DFT results

According to HSE, barium copper bismuth antimonide (Ba2Cu2BiSb) [P-4m2] has a volume per atom of 30.3 Å^3/atom.
According to rev-vdW-DF2, ruthenium copper oxide (RuCu2O5) [I4mm] (biaxial ε∥ = -0.8%, (001) plane) has a lattice parameter a of 5.381 Å, a c lattice constant of 9.177 Å, a mass per unit volume of 3.852 g/cm3, an average nearest-neighbor distance ⟨dNN⟩ of 1.848 Å, a shortest Cu–neighbor distance in the first coordination shell of 1.923 Å and a first-shell Cu bond distance (max.) of 1.923 Å.
At the GGA-PBEsol level, cadmium zinc selenide (Cd3ZnSe4) [P-43m] (in the unit cell of Cd3ZnS4) shows a birefringence (ne − no) of 0.000.
At the GGA-PBEsol level, the Fe-Pb compound FePb [P6/mmm] (collinear up-up-down state) (remark: doubtful) shows an energy relative to the FM-initialized state of 174.0 meV per Fe atom.
At the LDA level, magnesium cadmium telluride (MgCd3Te4) [Pm-3m] shows a volume per atom of 26.1 Å^3/atom.
At the r²SCAN level, Ga2AlAs2P [Imm2] shows a K0 of 79 GPa.
At the MACE-MPA-0 (machine-learned potential) level, the La-Sc-Al-Ga compound La3ScAl5Ga6 [F222] shows a volume per atom of 21.0 Å^3/atom.
At the GGA-PBEsol level, SrAl2S4 [I422] shows a static k value of 9.4.